{"formula": "Tl₂BiU₃O₁₂", "sg": "No. 166", "xc": "r²SCAN", "me* [m₀]": 5.40}
{"formula": "As3Se4", "sg": "C2/m", "xc": "r2SCAN+rVV10", "maximum ρλ over the transport axes [×10⁻¹⁶ Ω m²]": 74.3}
{"formula": "Ti6Ga2N", "sg": "P4/mmm", "xc": "r²SCAN", "V/N [Å³ per atom]": 15}
{"formula": "HfRh₂Ir", "sg": "No. 123", "xc": "r²SCAN", "11 component of the elastic stiffness tensor in Voigt notation [GPa]": 384, "12 component of the elastic stiffness tensor in Voigt notation [GPa]": 213, "13 component of the elastic stiffness tensor in Voigt notation [GPa]": 186, "33 component of the elastic stiffness tensor in Voigt notation [GPa]": 396, "44 component of the elastic stiffness tensor in Voigt notation [GPa]": 178, "66 component of the elastic stiffness tensor in Voigt notation [GPa]": 187}
{"formula": "Sc₃PSe₂", "sg": "No. 71", "xc": "r²SCAN", "shear elastic modulus [GPa]": 57.6, "Young modulus [GPa]": 142, "negative ratio of transverse to axial strain": 0.24, "crystallographic density Dx [g cm⁻³]": 4.51, "bulk modulus under hydrostatic loading [GPa]": 89.2, "universal elastic anisotropy index": 0.50}
{"formula": "ErPdSi", "sg": "No. 59", "xc": "r²SCAN", "V/N [Å³ per atom]": 18}
{"formula": "Rb₂Hg₂Te₂S", "sg": "No. 12", "xc": "r2SCAN+rVV10", "effective mass of electrons along the crystallographic b axis [m₀]": 0.16, "electron mass in a direction 4° away from the perpendicular to the b–c plane [m₀]": 0.27, "electron mass 4° off the c-axis [m₀]": 2.8}
{"formula": "LiAgIn2S4", "sg": "I-4", "xc": "r²SCAN", "shear elastic modulus [GPa]": 16.3, "Young modulus [GPa]": 44.0, "negative ratio of transverse to axial strain": 0.35, "crystallographic density Dx [g cm⁻³]": 4.13, "bulk modulus under hydrostatic loading [GPa]": 47.7, "universal elastic anisotropy index": 1.2}
{"formula": "LaSbSe", "sg": "No. 129", "xc": "r2SCAN+rVV10", "absolute value of the nuclear quadrupole coupling constant of antimony [MHz]": 578, "highest zero-field quadrupole resonance frequency of the Sb nuclei [MHz]": 173, "main component Vzz of the EFG tensor at Se [×10²¹ V/m²]": -4.77, "asymmetry parameter of the electric field gradient at Se": 0.00}
{"formula": "PbInNpCl₆", "sg": "No. 163", "xc": "r2SCAN+rVV10", "electron density-of-states effective mass [m₀]": 19, "effective DOS Nc (T = 300 K) [per cm³]": 2e+21, "separation between the lowest conduction band and the next one of the same spin [eV]": 0.00, "absolute energy difference between the majority- and minority-spin conduction band edges [eV]": 0.67, "effective hole mass [m₀]": 25, "density-of-states mass md* for holes [m₀]": 11}
{"formula": "LaY5S6", "sg": "C2/m", "xc": "r²SCAN", "46 component of the elastic stiffness tensor in Voigt notation [GPa]": 36.1}
{"formula": "LaCuOSe", "sg": "No. 129", "xc": "r²SCAN", "first-order pressure coefficient of the electronic gap [meV/GPa]": -9.5, "theoretical ∂Eg/∂(ln V) [eV]": 0.76, "theoretical derivative of the smallest direct gap with respect to ln V [eV]": 0.76, "bulk modulus under hydrostatic loading [GPa]": 80.5}